DFT results

When tetragonal CrRhGeO<sub>6</sub> in P4<sub>2</sub>nm, tetragonal (temperature: 600 K) is calculated with r²SCAN+U, the frequency below which heat is carried in 100 nm grains (50%) is 133 cm-1 and the frequency below which heat is carried in 100 nm grains (90%) is 261 cm-1.
We ran r²SCAN+rVV10 on orthorhombic Cu(O<sub>2</sub>)F in C222<sub>1</sub>, orthorhombic (temperature: 600 K) and found that its frequency below which heat is carried in 100 nm grains (50%) is 89 cm-1 and its frequency below which heat is carried in 100 nm grains (90%) is 225 cm-1.
We ran r²SCAN+rVV10 on Ba3GaS4Cl in Pnma (at 300 K) and found that its frequency below which heat is carried in 100 nm grains (50%) is 36 cm-1 and its frequency below which heat is carried in 100 nm grains (90%) is 106 cm-1.
We ran r²SCAN on monoclinic BaCaGaF<sub>7</sub> in P2/c, monoclinic (temperature: 300 K) and found that its frequency below which heat is carried in 100 nm grains (50%) is 47 cm-1 and its frequency below which heat is carried in 100 nm grains (90%) is 201 cm-1.